Computed values

MgBa (Pmma, no. 51); r2SCAN; density of states within about 0.4 eV of the Fermi level: 0.949 states/eV per atom; shear modulus (Hill average): 10.36 GPa; Young's modulus (Hill average): 25.72 GPa; Poisson's ratio (Hill average): 0.242; longitudinal speed of sound in a polycrystal: 3.086 km/s; transverse speed of sound in a polycrystal: 1.801 km/s